First-principles data

Within r²SCAN, MnNi₈Sc₃ (R3m) is found to have a worst-axis resistivity scaling figure of merit ρ0 × λ of 16.0 ×10⁻¹⁶ Ω m² and a spin polarization P of the electric current of -12 %.

Within r²SCAN, Al₃CaNi (Pnma) is found to have a worst-axis resistivity scaling figure of merit ρ0 × λ of 31.6 ×10⁻¹⁶ Ω m².

Within r²SCAN, C₃Nb₅Sc (C2/m) is found to have a worst-axis resistivity scaling figure of merit ρ0 × λ of 36.0 ×10⁻¹⁶ Ω m².

Al₃Cu₂Hf₂NiY (Amm2) was studied in r²SCAN, where its worst-axis resistivity scaling figure of merit ρ0 × λ equals 21.1 ×10⁻¹⁶ Ω m².

O₉ScSr₃Ta₂ (P3̄m1) was studied in r²SCAN, where its worst-axis resistivity scaling figure of merit ρ0 × λ equals 26.6 ×10⁻¹⁶ Ω m².

Within r²SCAN, AuNb₂Ta (Cmmm) is found to have a worst-axis resistivity scaling figure of merit ρ0 × λ of 15.1 ×10⁻¹⁶ Ω m².

Au₄BaIn₃ (P4/mmm) was studied in r²SCAN, where its worst-axis resistivity scaling figure of merit ρ0 × λ equals 24.8 ×10⁻¹⁶ Ω m².

Within r²SCAN, Pd₆TiZr (P4/mmm) is found to have a worst-axis resistivity scaling figure of merit ρ0 × λ of 69.6 ×10⁻¹⁶ Ω m².

Al₄Ni₂Sc₅ (Pbam) was studied in r²SCAN, where its worst-axis resistivity scaling figure of merit ρ0 × λ equals 46.8 ×10⁻¹⁶ Ω m².

AuPtRhSc (Pmmm) was studied in r²SCAN, where its worst-axis resistivity scaling figure of merit ρ0 × λ equals 13.1 ×10⁻¹⁶ Ω m².

Within r²SCAN, Pd4AgAu (P2/c) is found to have a worst-axis resistivity scaling figure of merit ρ0 × λ of 13.9 ×10⁻¹⁶ Ω m² and a spin polarization P of the electric current of 27 %.

Within r²SCAN+rVV10, Ag₂Bi₄Sr₃ (C2/m) is found to have a worst-axis resistivity scaling figure of merit ρ0 × λ of 727 ×10⁻¹⁶ Ω m².

Ru3PtAl4 (Pmmm) was studied in r²SCAN, where its worst-axis resistivity scaling figure of merit ρ0 × λ equals 13.8 ×10⁻¹⁶ Ω m².

AgO₂Pd (Pmmm) was studied in r²SCAN, where its worst-axis resistivity scaling figure of merit ρ0 × λ equals 52.0 ×10⁻¹⁶ Ω m².

Within r²SCAN, As₄Ni₄Ti₂Zr (Pm) is found to have a worst-axis resistivity scaling figure of merit ρ0 × λ of 142 ×10⁻¹⁶ Ω m².

Within r²SCAN, Co₄Ge₂V (R3̄m) is found to have a worst-axis resistivity scaling figure of merit ρ0 × λ of 29.4 ×10⁻¹⁶ Ω m².

HfPt5 (Cmmm) was studied in r²SCAN, where its worst-axis resistivity scaling figure of merit ρ0 × λ equals 15.1 ×10⁻¹⁶ Ω m².

Within r²SCAN, ScPd14In (P4/mmm) is found to have a worst-axis resistivity scaling figure of merit ρ0 × λ of 14.3 ×10⁻¹⁶ Ω m².

Ag₂Cl₇Re (C2/c) was studied in r²SCAN+rVV10, where its worst-axis resistivity scaling figure of merit ρ0 × λ equals 227 ×10⁻¹⁶ Ω m² and its spin polarization P of the electric current equals 100 %.

Within r²SCAN, CuIr₃Rh₁₂ (P4/mmm) is found to have a worst-axis resistivity scaling figure of merit ρ0 × λ of 9.07 ×10⁻¹⁶ Ω m².

In₃Mg₃Zn (Cmmm) was studied in r²SCAN, where its worst-axis resistivity scaling figure of merit ρ0 × λ equals 14.8 ×10⁻¹⁶ Ω m².

Within r²SCAN, MgZn₃Zr₅ (P6₃/mcm) is found to have a worst-axis resistivity scaling figure of merit ρ0 × λ of 60.8 ×10⁻¹⁶ Ω m².

Within r²SCAN, Hf₂P₄ScY (P2/m) is found to have a worst-axis resistivity scaling figure of merit ρ0 × λ of 15.4 ×10⁻¹⁶ Ω m².

Within r²SCAN, Cr2Rh3Zn (Pmmm) is found to have a worst-axis resistivity scaling figure of merit ρ0 × λ of 21.6 ×10⁻¹⁶ Ω m².

CCoSi₂WY₂ (Cm) was studied in r²SCAN, where its worst-axis resistivity scaling figure of merit ρ0 × λ equals 25.0 ×10⁻¹⁶ Ω m².

Within r²SCAN, Ti5Rh4Ir (P4/mmm) is found to have a worst-axis resistivity scaling figure of merit ρ0 × λ of 11.1 ×10⁻¹⁶ Ω m² and a spin polarization P of the electric current of -5 %.

Within r²SCAN, Mg2Pd6BP (P-1) is found to have a worst-axis resistivity scaling figure of merit ρ0 × λ of 31.5 ×10⁻¹⁶ Ω m².

Within r²SCAN, Zr3Rh4Sn (Pm) is found to have a worst-axis resistivity scaling figure of merit ρ0 × λ of 29.5 ×10⁻¹⁶ Ω m².

Within r²SCAN, SrZn2GaSi (Imm2) is found to have a worst-axis resistivity scaling figure of merit ρ0 × λ of 50.3 ×10⁻¹⁶ Ω m².

Within r²SCAN, O₆Rh₃Zn (Cmmm) is found to have a worst-axis resistivity scaling figure of merit ρ0 × λ of 44.4 ×10⁻¹⁶ Ω m² and a spin polarization P of the electric current of -7 %.

Within r²SCAN, AuCa₂Pt (P2₁/m) is found to have a worst-axis resistivity scaling figure of merit ρ0 × λ of 31.4 ×10⁻¹⁶ Ω m².

Al₂CFe₂Y₂ (C2/m) was studied in r²SCAN, where its worst-axis resistivity scaling figure of merit ρ0 × λ equals 104 ×10⁻¹⁶ Ω m².